DFT results

r²SCAN predicts that Bi4Ti3Tm (Fmmm) (remark: 4f moments left out) has a total magnetic moment per atom of 0.00 μB/atom.